Computed values

Calculations on Si-site W in 4H-SiC [P6_3mc] (4H polytype, quasi-cubic (k) Si site, charge +2, no free-carrier scattering, 1e20 defects/cm³) with PBEsol (partly with r²SCAN force constants) + T-matrix and Boltzmann transport (remark: the same calculation in r2SCAN missed its lab check on dopants that give free carriers; the defect's scattering is probably a little low; from a small supercell, whose images affect the defect strongly) yield a ⟨τph-def⁻¹⟩ at 2 THz (IFC perturbation only) of 0.25 ns⁻¹, a ⟨τph-def⁻¹⟩ at 3 THz (IFC perturbation only) of 1.3 ns⁻¹, a ⟨τph-def⁻¹⟩ at 4 THz (IFC perturbation only) of 4.3 ns⁻¹, a ⟨τph-def⁻¹⟩ at 6 THz (IFC perturbation only) of 26 ns⁻¹, a ⟨τph-def⁻¹⟩ at 8 THz (IFC perturbation only) of 66 ns⁻¹ and a ⟨τph-def⁻¹⟩ at 12 THz (IFC perturbation only) of 47 ns⁻¹. Calculations on Ga-site Sc in β-Ga2O3 [C2/m] (octahedral Ga site, neutral, 1e20 defects/cm³) with HSE06 (partly with r²SCAN force constants) + T-matrix and Boltzmann transport (remark: the same calculation in r2SCAN missed its lab check; the longest shear waves are probably too slow) yield a ⟨τph-def⁻¹⟩ at 1 THz (IFC perturbation only) of 0.045 ns⁻¹. Calculations on substitutional Mo in Si (neutral, 2 unpaired electrons, 1e20 defects/cm³) with PBEsol (partly with r²SCAN force constants) + T-matrix and Boltzmann transport (remark: the same calculation in r2SCAN missed its lab check; leaves out scattering by the defect's spin or reorientation; from a small supercell, whose images affect the defect strongly) yield a ⟨τph-def⁻¹⟩ at 1 THz (IFC perturbation only) of 0.24 ns⁻¹, a ⟨τph-def⁻¹⟩ at 1.5 THz (IFC perturbation only) of 1.4 ns⁻¹, a ⟨τph-def⁻¹⟩ at 2 THz (IFC perturbation only) of 5.5 ns⁻¹, a ⟨τph-def⁻¹⟩ at 3 THz (IFC perturbation only) of 220 ns⁻¹, a ⟨τph-def⁻¹⟩ at 4 THz (IFC perturbation only) of 140 ns⁻¹ and a ⟨τph-def⁻¹⟩ at 6 THz (IFC perturbation only) of 99 ns⁻¹. With HSE06 (partly with r²SCAN force constants) + T-matrix and Boltzmann transport, we obtain for Si on Al's site in alpha-Al2O3 [R-3c] (charge +1, no free-carrier scattering, 1e20 defects/cm³) (remark: the same calculation in r2SCAN missed its lab check on dopants that give free carriers; the defect's scattering is probably a little low) a ⟨τph-def⁻¹⟩ at 2 THz (IFC perturbation only) of 0.020 ns⁻¹, a ⟨τph-def⁻¹⟩ at 3 THz (IFC perturbation only) of 0.14 ns⁻¹, a ⟨τph-def⁻¹⟩ at 4 THz (IFC perturbation only) of 0.65 ns⁻¹, a ⟨τph-def⁻¹⟩ at 6 THz (IFC perturbation only) of 9.3 ns⁻¹, a ⟨τph-def⁻¹⟩ at 8 THz (IFC perturbation only) of 34 ns⁻¹ and a ⟨τph-def⁻¹⟩ at 12 THz (IFC perturbation only) of 58 ns⁻¹. Calculations on substitutional O in diamond (C) (charge +2, no free-carrier scattering, 1e20 defects/cm³) with PBEsol (partly with r²SCAN force constants) + T-matrix and Boltzmann transport (remark: the same calculation in r2SCAN missed its lab check on dopants that give free carriers; from a small supercell, whose images affect the defect strongly) yield a ⟨τph-def⁻¹⟩ at 4 THz (IFC perturbation only) of 2.0 ns⁻¹, a ⟨τph-def⁻¹⟩ at 6 THz (IFC perturbation only) of 21 ns⁻¹, a ⟨τph-def⁻¹⟩ at 8 THz (IFC perturbation only) of 410 ns⁻¹, a ⟨τph-def⁻¹⟩ at 12 THz (IFC perturbation only) of 65 ns⁻¹, a ⟨τph-def⁻¹⟩ at 16 THz (IFC perturbation only) of 40 ns⁻¹ and a ⟨τph-def⁻¹⟩ at 24 THz (IFC perturbation only) of 62 ns⁻¹. Calculations on P-site H in InP (neutral, H relaxed off the site, like an interstitial beside a vacancy, 1e20 defects/cm³) with HSE06 (partly with r²SCAN force constants) + T-matrix and Boltzmann transport (remark: the same calculation in r2SCAN missed its lab check) yield a ⟨τph-def⁻¹⟩ at 0.5 THz (IFC perturbation only) of 0.15 ns⁻¹, a ⟨τph-def⁻¹⟩ at 1 THz (IFC perturbation only) of 4.8 ns⁻¹, a ⟨τph-def⁻¹⟩ at 1.5 THz (IFC perturbation only) of 93 ns⁻¹, a ⟨τph-def⁻¹⟩ at 2 THz (IFC perturbation only) of 62 ns⁻¹ and a ⟨τph-def⁻¹⟩ at 3 THz (IFC perturbation only) of 82 ns⁻¹. With PBEsol (partly with r²SCAN force constants) + T-matrix and Boltzmann transport, we obtain for N-site As in AlN (charge +1, 1 unpaired electron, no free-carrier scattering, 1e20 defects/cm³) (remark: the same calculation in r2SCAN missed its lab check on dopants that give free carriers; the defect's scattering is probably a little low; leaves out scattering by the defect's spin or reorientation; from a small supercell, whose images affect the defect strongly; sensitive to a small gap between the defect's levels) a ⟨τph-def⁻¹⟩ at 2 THz (IFC perturbation only) of 16 ns⁻¹, a ⟨τph-def⁻¹⟩ at 3 THz (IFC perturbation only) of 160 ns⁻¹, a ⟨τph-def⁻¹⟩ at 4 THz (IFC perturbation only) of 360 ns⁻¹, a ⟨τph-def⁻¹⟩ at 6 THz (IFC perturbation only) of 220 ns⁻¹, a ⟨τph-def⁻¹⟩ at 8 THz (IFC perturbation only) of 170 ns⁻¹ and a ⟨τph-def⁻¹⟩ at 12 THz (IFC perturbation only) of 150 ns⁻¹. Calculations on Y on Zn's site in ZnInGaO4 [R3m] (ordered model, charge +1, no free-carrier scattering, 1e20 defects/cm³) with PBEsol (partly with r²SCAN force constants) + T-matrix and Boltzmann transport (remark: the same calculation in r2SCAN missed its lab check on dopants that give free carriers; the defect's scattering is probably a little low; the real, disordered material conducts heat much less well) yield a ⟨τph-def⁻¹⟩ at 0.5 THz (IFC perturbation only) of 0.037 ns⁻¹, a ⟨τph-def⁻¹⟩ at 1 THz (IFC perturbation only) of 0.51 ns⁻¹, a ⟨τph-def⁻¹⟩ at 1.5 THz (IFC perturbation only) of 4.1 ns⁻¹, a ⟨τph-def⁻¹⟩ at 2 THz (IFC perturbation only) of 10 ns⁻¹, a ⟨τph-def⁻¹⟩ at 3 THz (IFC perturbation only) of 51 ns⁻¹ and a ⟨τph-def⁻¹⟩ at 4 THz (IFC perturbation only) of 18 ns⁻¹. With r²SCAN + T-matrix and Boltzmann transport, we obtain for Ga-site Li in GaAs (charge -2, no free-carrier scattering, 1e20 defects/cm³) (remark: this method missed its lab check on dopants that give free carriers; the defect's scattering is probably a little low; the change in the bonds probably reaches beyond the atoms calculated) a ⟨τph-def⁻¹⟩ at 0.5 THz (IFC perturbation only) of 0.050 ns⁻¹, a ⟨τph-def⁻¹⟩ at 1 THz (IFC perturbation only) of 1.1 ns⁻¹, a ⟨τph-def⁻¹⟩ at 1.5 THz (IFC perturbation only) of 15 ns⁻¹, a ⟨τph-def⁻¹⟩ at 2 THz (IFC perturbation only) of 84 ns⁻¹, a ⟨τph-def⁻¹⟩ at 3 THz (IFC perturbation only) of 49 ns⁻¹ and a ⟨τph-def⁻¹⟩ at 4 THz (IFC perturbation only) of 46 ns⁻¹.